When a Li–C defect pair (Liᵢ–C_O) in baddeleyite-type HfO₂ is calculated with HSE06, the net spin moment (charge +1) is 0 μB, the net spin moment (charge 0) is 1 μB and the net spin moment (charge -1) is 0 μB.

We ran HSE06 on a N–O defect pair (Nᵢ–O_N) in wurtzite GaN (remark: the host may rearrange around O_N–N_i(+1)) and found that its net spin moment (charge +1) is 1 μB.